DFT results

r2SCAN meta-GGA gives a neutral Cu_i center in NaO (sodium peroxide) (P6_3/mmc, No. 194) (32 atoms/cell) a total spin moment ms of the cell of 1 μB and a largest local magnetic moment (spin contribution) of 0.278 μB.
r2SCAN+rVV10 gives a Lu_Ca center in Ca2 Ga2 O5 (Ima2, No. 46) (25% Lu substitution) a computed widest band gap in the vicinity of the Fermi level of 2.706 eV and a computed gap between the highest occupied and lowest unoccupied levels of 0.000 eV.